Calculated properties

r2SCAN meta-GGA predicts that Al on Hf's site next to a vacancy of O in monoclinic HfO2 (P21/c) (in its lowest form at each charge) (remark: its two charges lie on unlike sites or axes; not checked against measurements) has a (0/-1) defect level above the top of the valence band of 3.83 eV, a pressure coefficient of the (0/-1) transition level relative to the valence band maximum of -7 meV/GPa and a linear pressure coefficient of E_CBM − ε(0/-1) of 13 meV/GPa.
HSE06 hybrid DFT predicts that a defect pair of a Cl atom occupying a C lattice site and a C-site vacancy in 4H-carborundum (P6₃mc) (on the hexagonal site of C and the hexagonal site of C, net spin 1 μB at charge 0 and 0 μB at charge -1) has a (0/-1) defect level above the top of the valence band of 2.82 eV and a (0/-1) defect level below the bottom of the conduction band of 0.32 eV.